Simulation summary

When a two-dimensional (2D) nanosheet of MoSTe (isotropic in-plane strain of +1.5%) is calculated with PET-MAD-S 1.6 (machine-learned potential) (remark: without LO-TO splitting), the highest Γ-point phonon frequency is 385 cm⁻¹.
We ran MACE-MPA-0 (machine-learned potential) on BiAgO<sub>2</sub> (C2/c, #15) (at the lattice parameters of NaBiO<sub>2</sub>) (remark: without LO-TO splitting) and found that its highest Γ-point phonon frequency is 406 cm⁻¹.
When CdCl<sub>2</sub> (R-3m, #166) (under biaxial strain of -1.5% in the (0001) plane) is calculated with DFT-LDA (remark: without LO-TO splitting), the highest Γ-point phonon frequency is 237 cm⁻¹.
When Ti<sub>2</sub>N<sub>2</sub>ClBr (Pmm2, #25) (under biaxial strain of -0.75% in the (001) plane) is calculated with PBE+D3(BJ) (remark: without LO-TO splitting), the highest Γ-point phonon frequency is 665 cm⁻¹.
When YScBN3 (P3m1) is calculated with DFT (PBEsol) (remark: without LO-TO splitting), the highest Γ-point phonon frequency is 703 cm⁻¹.
When AlIn<sub>2</sub>AsSb<sub>2</sub> (Imm2, #44) (under biaxial strain of -3% in the (001) plane) is calculated with SevenNet-0 (machine-learned potential) (remark: without LO-TO splitting), the highest Γ-point phonon frequency is 307 cm⁻¹.
We ran optB88-vdW on layered perovskite Sr2MoO4 (I4/mmm) (remark: without LO-TO splitting) and found that its highest Γ-point phonon frequency is 650 cm⁻¹.
When Sc<sub>2</sub>YLaO<sub>6</sub> (P3m1, #156) is calculated with SevenNet-l3i5 (machine-learned potential) (remark: without LO-TO splitting), the highest Γ-point phonon frequency is 619 cm⁻¹.